{"compound": "orthorhombic VRh5Ir6", "space_group": "Immm", "method": "DFT-r2SCAN", "main component V_zz of the EFG tensor at V [×10²¹ V/m²]": 0.57, "(V_xx − V_yy)/V_zz at the V site": 0.25, "magnitude of the V quadrupole coupling constant [MHz]": 0.718, "highest V NQR frequency [MHz]": 0.153}